Task: estimate the PBEsol result for an Ag dopant on a Mg site in rock-salt MgO (net charge -1 e).
Answer: nearest-neighbor Ag–O distance (6 O atoms) 2.28 Å and Ag–O bond-stretching force constant (6 nearest O neighbours) 4.4 eV/Å²